Relaxed structures from a DFT study of these cases:
- an O vacancy with added NH near the interface of amorphous HfO2 on amorphous SiO2
- an O vacancy near the interface of amorphous HfO2 on amorphous SiO2

They can include metastable forms and reference structures, such as a clean host or a free molecule. Learned potentials proposed many of the starting structures, and made any amorphous part.

A periodic cell (HHf40NO149Si35, charge +2), relaxed in HSE06:
226
Lattice="11 0 0 0 11 0 0 0 24.3671" pbc="T T T"
Hf 7.988 7.337 0.116
Si 7.909 2.325 0.202
O 6.911 3.617 0.17
Hf 3.208 10.752 0.219
O 0.641 8.659 0.443
O 1.111 3.266 0.557
Hf 4.297 7.63 0.807
O 6.975 1.195 0.984
O 9.245 2.773 1.049
Hf 10.562 4.647 1.104
O 1.528 0.224 1.326
O 6.208 8.063 1.255
Hf 10.747 10.261 1.276
O 8.693 5.731 1.361
O 8.959 8.632 1.473
Hf 7.235 10.022 1.519
O 3.93 0.852 1.848
O 3.331 9.241 1.899
O 9.033 0.115 1.984
Hf 2.187 2.103 2.025
O 0.554 5.937 2.308
O 4.192 3.342 2.427
O 3.433 6.695 2.392
Hf 5.637 1.913 2.617
O 5.77 10.742 2.927
O 0.191 1.588 3.012
O 7.358 2.948 2.974
Hf 7.85 4.921 3.044
O 0.194 9.05 2.967
Hf 9.242 1.869 3.064
O 9.79 4.095 3.218
Hf 1.691 7.632 3.212
O 1.619 3.564 3.345
O 7.588 9.237 3.417
Hf 4.004 5.05 3.526
O 5.954 5.494 3.485
Hf 9.341 8.285 3.532
Hf 3.685 10.448 3.499
O 2.607 1.083 3.923
O 8.262 6.633 4.125
Hf 0.362 5.019 4.283
O 8.283 0.6 4.404
O 2.242 5.986 4.516
O 2.817 8.731 4.508
O 5.476 1.599 4.615
O 10.971 7.117 4.564
Hf 1.125 2.066 4.923
Hf 6.633 10.268 4.852
O 3.932 3.872 5.226
O 4.621 10.242 5.295
O 0.411 0.14 5.438
O 9.947 2.252 5.364
O 7.483 4.404 5.385
O 4.55 6.337 5.504
O 6.194 8.307 5.517
O 9.346 9.094 5.46
Hf 6.666 6.31 5.55
O 1.311 3.922 5.759
O 10.046 5.156 5.89
Hf 9.408 0.097 6.009
Hf 4.22 8.359 6.135
Hf 4.471 2.182 6.226
Hf 2.845 5.212 6.426
Hf 8.903 3.6 6.465
Hf 10.154 7.215 6.464
O 2.416 1.525 6.598
O 7.411 10.858 6.664
O 8.178 6.796 6.928
O 0.461 8.651 7.083
Hf 1.311 10.675 7.135
O 0.989 6.074 7.375
O 5.955 2.831 7.463
O 2.801 9.384 7.457
O 3.392 6.881 7.605
O 4.689 0.694 7.759
O 3.557 3.805 7.812
O 10.443 10.996 7.825
O 8.469 2.099 7.945
O 5.997 5.821 8.047
O 5.087 8.864 8.015
O 0.672 3.112 8.163
Hf 6.751 0.887 8.297
O 9.192 4.449 8.312
Hf 1.68 7.752 8.451
Hf 2.397 2.414 8.805
Hf 7.959 6.186 8.9
O 9.928 6.88 8.915
O 2.127 0.405 8.952
Hf 0.16 4.829 8.957
Hf 3.949 10.279 9.044
Hf 5.423 3.937 9.157
Hf 5.015 7.276 9.263
O 8.212 10.668 9.33
O 7.06 7.792 9.622
O 0.504 9.065 9.755
Hf 10.157 10.703 9.789
O 5.82 10.793 9.839
O 6.686 2.227 9.937
Hf 8.634 2.979 9.887
O 7.22 4.596 9.93
O 3.151 8.09 9.918
O 1.163 6.389 9.976
O 4.149 2.539 10.073
O 1.616 3.748 10.248
O 4.277 5.588 10.232
O 10.265 1.596 10.271
O 10.1 4.279 10.618
Hf 10.474 7.596 10.798
Hf 7.269 9.531 10.801
O 5.254 8.468 11.096
O 9.323 9.27 11.082
O 3.784 10.622 11.133
Hf 5.251 1.375 11.444
Hf 2.724 6.354 11.425
N 1.951 4.297 11.53
O 8.806 6.573 11.477
Hf 0.042 2.946 11.916
H 2.704 3.699 11.876
O 7.241 0.235 11.981
Si 4.247 9.361 12.016
O 1.387 1.574 12.21
O 8.92 2.395 12.174
O 0.751 7.007 12.335
O 6.364 2.443 12.691
O 2.987 8.632 12.738
O 3.896 1.54 12.838
O 7.29 8.23 12.771
Si 7.7 1.575 12.881
Si 8.351 6.967 12.975
O 3.427 6.163 13.224
O 5.248 9.81 13.238
Si 2.43 1.28 13.407
O 0.329 3.518 13.728
O 9.655 7.644 13.663
O 2.018 10.764 13.793
Si 0.195 7.201 13.879
O 7.723 5.871 13.975
Si 6.263 8.761 13.976
Si 2.314 9.258 14.139
O 7.947 1.037 14.39
O 5.455 7.455 14.426
Si 4.335 6.255 14.543
O 0.989 8.439 14.492
O 4.938 4.774 14.677
O 2.395 2.081 14.827
O 0.29 5.9 14.779
O 9.29 4.091 15.004
Si 10.879 4.341 14.996
O 7.234 9.527 14.994
Si 8.056 5.028 15.354
O 3.294 9.16 15.393
Si 7.863 10.935 15.567
O 6.941 4.033 15.95
O 3.572 6.537 15.947
O 4.761 2.429 15.99
Si 5.336 3.931 16.003
Si 3.241 1.911 16.2
O 9.338 10.84 16.221
O 0.452 3.933 16.424
O 8.517 6.065 16.51
O 3.185 0.394 16.696
O 6.921 0.268 16.836
Si 3.446 9.838 16.853
O 0.361 1.308 16.99
O 4.702 4.644 17.323
O 4.959 9.635 17.295
Si 0.917 2.776 17.439
O 2.519 2.752 17.383
Si 4.229 6.188 17.395
Si 10.025 0.56 17.504
O 5.587 7.028 17.623
Si 6.266 10.278 17.93
O 2.535 9.129 17.975
Si 8.894 5.827 18.069
O 9.136 1.71 18.255
O 8.951 4.271 18.443
O 10.261 6.592 18.437
O 7.143 8.98 18.38
O 3.189 6.6 18.552
O 10.304 10.444 18.634
Si 6.575 7.511 18.797
O 0.282 3.098 18.895
O 7.767 6.479 18.993
Si 9.671 2.999 19.098
Si 2.605 8.004 19.139
O 5.954 0.135 19.256
O 1.151 7.773 19.709
Si 10.655 7.253 19.854
Si 9.781 10.139 20.131
O 5.859 7.467 20.237
O 9.769 8.538 20.302
O 3.516 8.489 20.41
O 8.31 10.72 20.428
Si 6.847 0.367 20.569
O 9.367 2.863 20.683
O 6.931 1.95 20.839
O 10.489 6.135 21.033
Si 4.607 7.602 21.219
O 10.78 10.882 21.174
Si 8.073 2.763 21.632
O 3.888 6.214 21.645
O 6.103 10.69 21.833
O 7.559 4.233 22.049
O 0.966 7.522 22.53
Si 0.317 0.342 22.605
O 0.88 1.875 22.577
Si 10.623 6.555 22.592
O 5.248 8.317 22.562
O 2.464 4.108 22.756
O 5.037 4.171 22.805
Si 3.741 5.136 22.858
O 1.625 10.307 22.934
O 8.338 1.973 23.047
Si 6.031 9.666 23.043
O 9.339 7.364 23.1
Si 6.528 4.567 23.253
Si 1.851 2.804 23.49
Si 1.489 8.692 23.465
O 10.789 5.344 23.666
O 6.657 6.087 23.707
O 10.351 0.039 23.835
O 7.439 9.349 23.797
O 3.057 8.67 23.866
O 2.956 1.795 24.14
O 3.756 5.978 24.228
O 5.171 10.285 24.287

A periodic cell (HHf40NO149Si35, charge +2), relaxed in HSE06:
226
Lattice="11 0 0 0 11 0 0 0 24.3671" pbc="T T T"
O 6.959 3.619 0.115
Hf 7.988 7.335 0.101
Si 7.95 2.32 0.164
Hf 3.209 10.709 0.242
O 0.689 8.623 0.461
O 1.116 3.25 0.557
O 7.008 1.186 0.929
Hf 4.299 7.59 0.864
O 9.274 2.767 1.029
Hf 10.559 4.639 1.096
O 6.214 8.031 1.25
Hf 10.742 10.232 1.243
O 1.513 0.213 1.311
O 8.686 5.73 1.314
O 8.986 8.647 1.441
Hf 7.262 10.037 1.513
O 3.934 0.822 1.854
O 3.357 9.238 1.899
O 9.062 0.129 2.001
Hf 2.205 2.093 2.021
O 0.547 5.939 2.305
O 4.179 3.301 2.379
O 3.39 6.684 2.432
Hf 5.652 1.894 2.578
O 7.374 2.929 2.922
O 5.815 10.756 2.931
O 0.232 1.665 2.989
Hf 7.811 4.915 2.982
O 0.194 9.085 2.963
Hf 9.261 1.891 3.072
O 9.776 4.135 3.169
Hf 1.665 7.654 3.223
O 1.725 3.624 3.358
O 5.88 5.438 3.449
O 7.607 9.233 3.38
Hf 3.887 4.969 3.512
Hf 9.35 8.287 3.508
Hf 3.723 10.445 3.513
O 2.594 1.049 3.925
O 8.227 6.625 4.045
Hf 0.337 5.043 4.274
O 8.258 0.621 4.432
O 10.948 7.152 4.536
O 2.811 8.753 4.479
O 5.449 1.652 4.569
O 2.185 6.003 4.575
Hf 1.124 2.076 4.901
Hf 6.7 10.196 4.877
O 9.975 2.401 5.217
O 3.876 3.866 5.228
O 7.481 4.411 5.284
O 4.688 10.225 5.283
Hf 6.58 6.277 5.423
O 6.184 8.249 5.41
O 0.298 0.235 5.523
O 4.504 6.31 5.539
O 9.261 8.986 5.466
O 1.242 3.905 5.806
O 10.071 5.29 5.872
Hf 9.281 0.462 6.147
Hf 4.214 8.322 6.116
Hf 4.505 2.201 6.191
Hf 8.908 3.723 6.42
Hf 9.971 7.316 6.393
Hf 2.767 5.207 6.482
O 2.403 1.536 6.574
O 7.381 10.7 6.769
O 8.034 6.703 6.912
Hf 1.207 10.529 7.123
O 8.449 1.913 7.247
O 0.445 8.51 7.166
O 2.841 9.427 7.257
O 6.02 2.82 7.449
O 4.716 0.752 7.744
O 1.057 5.818 7.743
O 3.309 6.862 7.664
O 3.543 3.761 7.751
O 5.108 8.69 7.946
O 10.375 10.945 7.919
O 5.805 5.701 8.123
Hf 6.795 0.979 8.269
O 9.115 4.414 8.317
Hf 2.285 2.288 8.547
O 0.538 3.051 8.461
Hf 1.63 7.675 8.607
Hf 7.767 6.055 8.845
O 2.129 0.305 8.857
Hf 4.042 10.179 8.876
Hf 5.285 3.849 9.133
O 9.739 6.797 9.063
Hf 10.978 4.782 9.217
Hf 4.798 7.188 9.373
O 6.102 10.45 9.534
O 8.47 1.023 9.674
O 3.128 8.501 9.685
O 6.884 7.583 9.761
O 0.391 9.115 9.81
Hf 10.191 10.834 9.892
O 3.675 2.672 9.982
O 7.117 4.464 9.983
O 6.116 2.172 10.103
O 0.944 6.526 10.238
Hf 8.155 2.825 10.574
O 3.487 5.983 10.565
N 4.759 5.348 10.674
O 9.028 9.352 10.748
O 1.428 4.127 10.81
Hf 10.294 7.699 10.795
O 0.111 1.166 10.919
O 9.899 3.808 10.852
Hf 6.998 9.343 10.93
O 5.062 8.418 11.218
O 3.922 10.723 11.218
Hf 4.315 1.655 11.56
H 5.131 5.518 11.604
O 8.805 6.621 11.692
Hf 0.352 2.83 11.946
Hf 1.905 5.743 11.985
Si 4.119 9.357 12.136
O 7.113 10.889 12.164
O 2.543 2.086 12.448
O 8.101 2.323 12.433
O 0.44 7.145 12.564
O 2.77 8.767 12.802
O 7.105 8.138 12.898
O 5.591 1.87 12.994
Si 7.085 1.223 13.071
Si 8.25 6.973 13.144
O 0.828 4.476 13.338
O 3.287 6.04 13.376
O 5.064 9.699 13.435
O 0.367 1.919 13.737
Si 1.902 1.519 13.877
O 2.121 10.946 13.892
O 7.648 5.759 14.003
O 9.39 7.756 13.998
Si 10.967 7.475 14.115
Si 6.106 8.664 14.133
Si 2.192 9.399 14.214
O 0.736 8.808 14.536
O 7.517 0.911 14.582
O 5.34 7.325 14.557
O 9.572 4.206 14.717
Si 4.254 6.103 14.655
Si 0.137 4.633 14.835
O 4.959 4.646 14.787
O 2.745 2.194 15.04
O 0.286 6.24 15.079
O 7.098 9.382 15.176
Si 8.219 4.902 15.275
O 3.131 9.146 15.482
Si 7.746 10.803 15.711
O 7.126 3.861 15.851
O 0.731 3.896 16.12
Si 5.521 3.855 16.099
O 3.516 6.351 16.076
O 9.302 10.832 16.174
O 4.964 2.348 16.299
Si 3.425 1.894 16.474
O 8.621 5.93 16.455
O 3.193 0.365 16.872
O 0.367 1.349 16.886
Si 3.409 9.784 16.944
O 6.955 0.163 17.057
Si 0.964 2.817 17.312
O 4.937 9.585 17.327
Si 10.042 0.569 17.428
O 4.952 4.621 17.419
O 2.562 2.746 17.544
Si 4.278 6.096 17.489
O 5.561 7.053 17.667
Si 8.918 5.78 18.038
O 2.524 9.022 18.042
Si 6.196 10.203 18.085
O 9.162 1.706 18.194
O 8.866 4.231 18.427
O 10.292 6.519 18.43
O 7.07 8.932 18.573
O 10.353 10.471 18.573
O 0.247 3.231 18.699
O 3.231 6.474 18.652
O 7.796 6.458 18.932
Si 6.554 7.431 18.874
Si 9.675 2.997 19.033
Si 2.635 7.894 19.198
O 5.853 0.084 19.383
Si 10.659 7.21 19.846
O 1.183 7.658 19.763
Si 9.814 10.143 20.068
O 9.8 8.538 20.208
O 5.864 7.229 20.308
O 3.578 8.439 20.413
O 8.335 10.724 20.354
Si 6.879 0.374 20.593
O 9.446 2.845 20.63
O 7.004 1.964 20.784
O 10.441 6.125 21.038
O 10.815 10.857 21.131
Si 4.628 7.547 21.272
Si 8.148 2.766 21.59
O 3.837 6.224 21.747
O 6.202 10.761 21.915
O 7.616 4.232 21.994
O 0.973 7.488 22.53
O 5.295 8.351 22.532
Si 0.343 0.294 22.579
O 0.907 1.829 22.576
Si 10.615 6.546 22.593
O 2.494 4.07 22.786
O 5.081 4.16 22.757
Si 3.768 5.093 22.913
O 1.647 10.255 22.925
O 8.405 1.982 23.007
O 9.356 7.393 23.097
Si 6.054 9.685 23.067
Si 6.575 4.563 23.194
Si 1.862 2.766 23.504
Si 1.519 8.643 23.471
O 10.776 5.326 23.649
O 6.694 6.088 23.63
O 7.456 9.351 23.818
O 10.353 10.979 23.787
O 3.089 8.606 23.869
O 2.967 1.765 24.159
O 3.828 5.894 24.309
O 5.178 10.285 24.301

A periodic cell (HHf40NO149Si35, charge +1, net moment 1 μB), relaxed in HSE06:
226
Lattice="11 0 0 0 11 0 0 0 24.3671" pbc="T T T"
O 6.991 3.671 0.064
Hf 8.008 7.349 0.099
Si 7.947 2.36 0.16
Hf 3.26 10.76 0.223
O 1.128 3.253 0.542
O 0.696 8.703 0.456
O 6.997 1.255 0.946
Hf 4.3 7.609 0.863
O 9.269 2.798 1.035
Hf 10.57 4.648 1.117
O 6.215 8.023 1.181
O 1.566 0.241 1.26
Hf 10.762 10.328 1.265
O 9.004 8.71 1.371
O 8.695 5.841 1.466
Hf 7.238 10.079 1.463
O 3.943 0.889 1.863
O 3.382 9.27 1.889
O 9.014 0.135 1.961
Hf 2.174 2.088 2.037
O 0.641 5.888 2.264
O 4.204 3.397 2.492
O 3.449 6.713 2.46
Hf 5.641 1.957 2.665
O 0.176 1.508 2.932
O 0.202 9.121 2.933
O 5.803 10.779 2.917
O 7.362 3.026 2.971
Hf 9.231 1.897 3.055
O 9.814 4.138 3.188
Hf 7.894 4.982 3.195
Hf 1.662 7.662 3.22
O 7.525 9.133 3.281
O 1.579 3.51 3.371
Hf 9.338 8.3 3.388
Hf 3.708 10.462 3.503
Hf 4.016 5.083 3.632
O 5.98 5.531 3.635
O 2.528 1.013 3.908
O 8.164 0.606 4.336
Hf 0.402 5.011 4.276
O 8.353 6.686 4.313
O 10.937 7.133 4.387
O 2.755 8.77 4.502
O 5.339 1.67 4.609
O 2.21 5.998 4.577
Hf 6.67 10.112 4.812
Hf 1.104 2.011 4.943
O 9.978 2.337 5.14
O 4.678 10.181 5.233
O 3.927 3.901 5.311
O 9.265 9.112 5.287
O 7.636 4.45 5.425
O 6.157 8.205 5.487
O 4.478 6.335 5.574
O 0.272 0.204 5.661
Hf 6.559 6.245 5.689
O 1.3 3.883 5.771
O 10.178 5.311 5.949
Hf 9.203 0.377 6.039
Hf 9.844 7.321 6.182
Hf 4.162 8.388 6.172
Hf 4.446 2.187 6.302
Hf 9.092 3.651 6.529
Hf 2.783 5.181 6.529
O 2.43 1.61 6.6
O 7.299 10.678 6.674
O 8.076 6.832 7.046
O 8.402 1.859 7.143
O 0.436 8.189 7.078
Hf 0.827 10.216 7.247
O 2.72 9.609 7.476
O 4.857 0.575 7.573
O 5.949 2.854 7.563
O 3.313 6.947 7.595
O 1.211 5.645 7.829
O 9.822 10.416 7.787
O 0.07 3.093 7.948
O 3.453 3.718 7.911
O 5.901 5.763 8.025
O 5.07 8.775 7.964
Hf 6.798 0.949 8.167
O 8.9 4.372 8.406
Hf 1.877 2.288 8.477
Hf 1.67 7.543 8.638
O 0.89 0.533 8.771
Hf 7.865 6.123 8.962
Hf 4.071 10.341 9.002
Hf 5.212 4.08 9.099
Hf 10.901 4.697 9.114
O 9.872 6.628 9.169
Hf 4.842 7.316 9.377
O 8.375 1.174 9.648
O 3.331 1.346 9.567
O 0.431 9.014 9.649
O 6.147 10.5 9.575
O 3.171 8.429 9.748
O 6.874 7.637 9.768
Hf 10.104 10.841 9.781
O 6.973 4.647 10.107
O 4.017 5.567 10.13
O 5.801 2.41 10.197
O 1.432 3.568 10.193
O 1.118 6.316 10.252
Hf 8.014 2.945 10.6
O 9.096 9.273 10.686
O 9.886 3.749 10.825
Hf 10.476 7.646 10.851
Hf 7.068 9.356 10.969
O 4.031 10.639 11.245
O 10.695 0.983 11.254
O 5.111 8.359 11.312
Hf 4.184 1.713 11.439
O 8.878 6.598 11.606
Hf 0.381 2.713 11.755
Hf 2.378 5.516 11.765
N 3.769 3.832 11.911
Si 4.208 9.369 12.231
O 7.321 10.862 12.188
O 2.287 1.714 12.395
O 7.813 2.44 12.432
O 0.682 7.159 12.465
H 4.447 4.063 12.65
O 5.426 1.521 12.939
O 1.046 4.422 12.904
O 7.274 8.147 12.907
O 2.792 9.032 12.911
Si 7.001 1.176 13.062
Si 8.394 6.945 13.091
O 3.434 6.318 13.222
O 5.226 9.676 13.478
Si 1.719 1.423 13.914
O 0.388 2.378 13.884
O 7.742 5.753 13.936
O 9.609 7.627 13.907
Si 0.182 7.211 14.02
O 1.32 10.881 14.063
Si 6.288 8.669 14.151
Si 2.055 9.467 14.3
O 9.586 4.029 14.407
Si 0.228 4.193 14.487
O 7.5 0.943 14.58
O 4.946 4.706 14.637
Si 4.338 6.224 14.551
O 5.521 7.342 14.613
O 0.388 5.833 14.771
O 0.955 8.404 14.755
O 2.807 1.868 14.983
Si 8.356 4.804 15.115
O 7.281 9.389 15.192
O 3.152 9.583 15.455
O 7.155 3.884 15.706
Si 7.846 10.851 15.696
O 3.534 6.451 15.94
O 0.681 3.763 15.993
Si 5.556 3.926 15.95
O 9.412 10.925 16.121
O 4.989 2.429 16.168
O 8.889 5.724 16.334
Si 3.486 1.92 16.455
O 0.506 1.3 16.957
Si 3.485 9.934 16.984
O 7.098 0.179 17.078
O 3.341 0.515 17.202
O 5.034 9.664 17.224
Si 1.012 2.837 17.257
O 5.003 4.725 17.256
Si 10.131 0.57 17.433
O 2.623 2.91 17.394
Si 4.239 6.153 17.375
O 5.434 7.175 17.684
Si 8.991 5.729 17.942
O 2.607 9.034 17.979
Si 6.266 10.23 18.06
O 9.269 1.72 18.198
O 10.301 6.528 18.434
O 8.906 4.234 18.503
O 3.133 6.429 18.517
O 7.747 6.434 18.623
O 7.082 8.937 18.583
O 10.364 10.436 18.561
O 0.322 3.279 18.655
Si 6.547 7.431 18.809
Si 9.766 3.01 19.046
Si 2.658 7.879 19.112
O 5.897 0.11 19.355
O 1.209 7.715 19.723
Si 10.695 7.22 19.838
Si 9.837 10.137 20.068
O 9.82 8.533 20.221
O 5.965 7.153 20.288
O 3.672 8.382 20.284
O 8.358 10.716 20.35
Si 6.914 0.395 20.573
O 9.539 2.827 20.645
O 7.078 1.982 20.745
O 10.506 6.141 21.042
O 10.835 10.871 21.122
Si 4.697 7.526 21.204
Si 8.213 2.772 21.576
O 3.87 6.237 21.708
O 7.668 4.243 21.941
O 6.218 10.812 21.899
O 5.31 8.396 22.444
O 0.945 1.86 22.544
Si 0.375 0.326 22.565
Si 10.641 6.574 22.603
O 1.004 7.51 22.554
O 5.119 4.191 22.707
O 2.521 4.101 22.779
Si 3.804 5.117 22.887
O 1.68 10.288 22.898
O 8.422 2 23.007
Si 6.077 9.702 23.025
Si 6.62 4.591 23.133
O 9.377 7.42 23.085
Si 1.893 2.789 23.491
O 6.757 6.117 23.548
Si 1.537 8.69 23.477
O 10.758 5.352 23.669
O 10.393 0.04 23.784
O 7.472 9.359 23.774
O 3.113 8.647 23.863
O 3.014 1.792 24.117
O 3.865 5.924 24.277
O 5.228 10.304 24.285

A periodic cell (HHf40NO149Si35, charge +1, net moment 1 μB), relaxed in HSE06:
226
Lattice="11 0 0 0 11 0 0 0 24.3671" pbc="T T T"
O 6.997 3.678 0.066
Hf 8.007 7.362 0.121
Si 7.968 2.377 0.175
Hf 3.261 10.756 0.251
O 0.74 8.688 0.484
O 1.144 3.274 0.564
O 7.018 1.262 0.947
Hf 4.305 7.6 0.901
O 9.279 2.82 1.065
Hf 10.576 4.655 1.14
O 6.217 8.026 1.21
O 1.559 0.252 1.296
Hf 10.77 10.306 1.268
O 9.016 8.719 1.391
O 8.694 5.846 1.481
Hf 7.255 10.094 1.486
O 3.944 0.887 1.885
O 3.392 9.275 1.9
O 9.043 0.15 1.972
Hf 2.189 2.108 2.064
O 0.634 5.898 2.297
O 4.191 3.383 2.501
O 3.432 6.706 2.488
Hf 5.646 1.954 2.671
O 5.814 10.789 2.925
O 0.195 1.569 2.977
O 7.367 3.019 2.977
O 0.197 9.113 2.955
Hf 9.241 1.905 3.08
O 9.809 4.151 3.218
Hf 7.881 4.977 3.191
Hf 1.645 7.651 3.242
O 7.537 9.149 3.3
O 1.623 3.552 3.409
Hf 9.334 8.291 3.41
Hf 3.707 10.47 3.515
O 5.956 5.503 3.635
Hf 3.975 5.06 3.656
O 2.541 1.03 3.938
O 8.176 0.608 4.349
Hf 0.386 5.016 4.316
O 8.325 6.676 4.316
O 10.913 7.124 4.419
O 2.742 8.779 4.509
O 5.344 1.674 4.611
O 2.189 6.009 4.621
Hf 6.672 10.118 4.839
Hf 1.102 2.023 4.966
O 9.97 2.358 5.184
O 4.678 10.18 5.235
O 3.893 3.894 5.339
O 9.261 9.094 5.309
O 7.621 4.439 5.429
O 6.148 8.2 5.475
O 0.264 0.209 5.642
O 4.474 6.318 5.588
Hf 6.543 6.242 5.661
O 1.267 3.891 5.822
O 10.167 5.313 6.007
Hf 9.189 0.394 6.068
Hf 9.823 7.319 6.218
Hf 4.139 8.377 6.159
Hf 4.438 2.174 6.301
O 2.418 1.628 6.623
Hf 9.057 3.659 6.551
Hf 2.765 5.172 6.577
O 7.299 10.684 6.69
O 8.045 6.784 7.06
O 0.451 8.127 7.101
O 8.378 1.867 7.17
Hf 0.842 10.168 7.188
O 2.755 9.63 7.411
O 5.92 2.873 7.541
O 4.862 0.565 7.561
O 3.27 6.965 7.58
O 9.846 10.379 7.753
O 3.43 3.707 7.949
O 5.079 8.757 7.946
O 1.233 5.596 7.957
O 0.07 3.071 8.069
O 5.851 5.731 8.086
Hf 6.77 0.977 8.224
Hf 1.869 2.272 8.501
O 8.854 4.293 8.475
O 0.948 0.472 8.705
Hf 1.651 7.505 8.717
Hf 7.819 6.063 8.966
Hf 4.044 10.323 8.967
Hf 5.189 3.998 9.145
Hf 10.876 4.682 9.218
O 9.821 6.558 9.222
Hf 4.861 7.319 9.344
O 3.372 1.348 9.545
O 8.43 1.121 9.637
O 0.417 8.991 9.626
O 6.098 10.472 9.598
O 3.175 8.443 9.717
Hf 10.129 10.815 9.731
O 6.89 7.611 9.778
O 5.959 2.246 10.041
O 3.927 5.605 10.087
O 6.919 4.615 10.169
O 1.464 3.638 10.334
O 1.095 6.337 10.407
Hf 8.036 2.914 10.555
O 9.07 9.292 10.658
O 9.879 3.75 10.883
Hf 10.407 7.686 10.88
Hf 7.053 9.348 10.98
O 10.828 0.975 11.124
O 5.108 8.336 11.288
O 3.921 10.599 11.257
Hf 4.207 1.65 11.401
N 4.099 3.872 11.461
Hf 2.432 5.267 11.643
O 8.884 6.655 11.765
Hf 0.318 2.671 11.868
H 4.876 4.258 12.003
Si 4.173 9.308 12.205
O 7.338 10.864 12.177
O 2.392 1.89 12.357
O 7.882 2.421 12.407
O 0.413 7.575 12.565
O 5.468 1.568 12.884
O 7.223 8.189 12.945
Si 7.035 1.183 13.039
O 1.003 4.434 13.026
O 2.859 8.777 12.965
O 3.399 6.072 13.161
Si 8.343 7.009 13.222
O 5.19 9.728 13.423
O 0.338 2.055 13.78
Si 1.82 1.449 13.852
O 7.668 5.79 14.021
O 1.771 10.872 13.955
Si 0.038 7.5 14.124
Si 6.183 8.688 14.149
O 9.433 7.717 14.189
Si 2.196 9.389 14.327
O 9.631 4.177 14.389
Si 0.227 4.537 14.527
Si 4.304 6.124 14.495
O 5.389 7.343 14.498
O 7.473 0.939 14.572
O 5.007 4.659 14.642
O 0.406 6.111 14.824
O 2.811 2.067 14.933
O 0.883 8.643 14.862
Si 8.34 4.822 15.146
O 7.115 9.404 15.248
O 3.276 9.372 15.512
O 7.189 3.834 15.728
Si 7.73 10.86 15.724
O 0.72 3.842 15.89
O 3.519 6.363 15.897
Si 5.582 3.903 15.974
O 4.978 2.423 16.228
O 9.286 10.902 16.191
Si 3.443 1.961 16.415
O 8.893 5.693 16.387
O 0.388 1.38 16.868
O 3.203 0.501 17.021
Si 3.407 9.917 17.021
O 6.93 0.244 17.062
Si 0.955 2.891 17.173
O 5.044 4.737 17.267
Si 4.285 6.175 17.322
Si 10.068 0.609 17.432
O 2.559 2.906 17.386
O 5.509 7.201 17.536
O 4.894 9.699 17.513
Si 8.966 5.736 17.993
O 2.456 9.076 18.007
Si 6.214 10.306 18.141
O 9.21 1.745 18.223
O 0.242 3.368 18.547
O 3.215 6.508 18.481
O 10.309 6.485 18.467
O 8.8 4.259 18.591
O 7.768 6.532 18.642
O 7.075 9.009 18.578
O 10.393 10.506 18.57
Si 6.532 7.496 18.745
Si 9.727 3.045 19.046
Si 2.641 7.903 19.111
O 5.937 0.191 19.446
O 1.231 7.611 19.758
Si 10.697 7.201 19.859
Si 9.882 10.161 20.072
O 5.885 7.185 20.189
O 9.867 8.555 20.196
O 3.626 8.437 20.295
O 8.407 10.737 20.389
Si 6.983 0.45 20.636
O 9.61 2.86 20.66
O 7.156 2.036 20.779
O 10.468 6.151 21.08
O 10.894 10.871 21.131
Si 4.678 7.574 21.177
Si 8.292 2.822 21.607
O 3.88 6.281 21.728
O 7.734 4.287 21.975
O 6.295 10.895 21.976
O 5.348 8.455 22.378
Si 0.408 0.325 22.583
O 0.97 1.863 22.576
Si 10.636 6.59 22.632
O 1.008 7.514 22.569
O 5.151 4.221 22.678
O 2.553 4.109 22.796
Si 3.831 5.139 22.888
O 1.712 10.286 22.932
O 8.493 2.04 23.034
Si 6.092 9.733 23.038
Si 6.646 4.612 23.137
O 9.387 7.452 23.12
Si 1.917 2.803 23.517
Si 1.568 8.678 23.495
O 6.763 6.138 23.562
O 10.757 5.368 23.697
O 10.412 0.018 23.786
O 7.472 9.364 23.807
O 3.145 8.627 23.873
O 3.025 1.802 24.156
O 3.897 5.92 24.295
O 5.224 10.312 24.293
